compound  space group  functional  remark  result
CuAu5  Cmmm  hybrid DFT (HSE06)  -  formation energy 0.0 eV/atom
MgY2Rh2  Immm  MACE-MPA-0 (machine-learned potential)  -  lowest optical phonon at the zone centre (negative if imaginary) 90.65 cm⁻¹
LiLuNiSn  F-43m  DFT-PBEsol  -  formation energy -0.6 eV/atom
In3P2Sb  I-4m2  PBEsol+D3(BJ)  -  calculated band gap 0.0 eV
ordered In0.4Ga0.4Al0.2Sb  R3m  DFT (r2SCAN)  -  lowest optical phonon at the zone centre (negative if imaginary) 28.43 cm⁻¹
MgPb3S4  C2/m  DFT (r2SCAN)  without LO-TO splitting  highest zone-center phonon frequency 261 cm-1
NaLiSrBr4  Cm  r2SCAN+D3(BJ)-ATM  -  formation energy -2.2 eV/atom
AcAgOSe  P4/nmm  r2SCAN+D3(BJ)  -  mean electron effective mass 0.23 m_e